DFT results

According to HSE, a Mg monovacancy (VMg) in ordered MgSiAs1.5P0.5 in C2 (remark: further charges may be stable) has a double donor level (+2/+1) above E_v of 0.14 eV, a double donor level (+2/+1) below E_c of 1.69 eV, a donor level (+1/0) above E_v of 0.22 eV, a donor level (+1/0) below E_c of 1.62 eV, an acceptor level (0/−1) above E_v of 0.42 eV and an acceptor level (0/−1) below E_c of 1.41 eV. According to HSE, the Be–Be complex (BeIn–BeIn) in ZB indium phosphide has an E_b (Be_In^-1 + Be_In^-1 → (Be_In-Be_In)^-2, positive = bound) of -0.39 eV. According to r2SCAN with HSE06 band edges, the N self-interstitial (N_i) in ordered In0.125Al0.875N in Cm has a no-phonon line energy for hole trapping by the defect in charge state -1 of 2.60 eV, a Franck-Condon shift d_FC for capture of a hole by a center of charge -1 of 1.17 eV, a PL peak position for radiative hole capture by the -1 charge state of 1.43 eV and a spectral width of the emission at T = 300 K (h⁺ capture, initial q = -1) of 0.72 eV. According to HSE, Ga on Zn's site next to a vacancy of O in wurtzite ZnO in P63mc has a metastable triple donor level (+3/+2) above E_v of 1.71 eV, a metastable triple donor level (+3/+2) below E_c of 0.82 eV, a metastable double donor level (+2/+1) above E_v of 0.81 eV and a metastable double donor level (+2/+1) below E_c of 1.72 eV.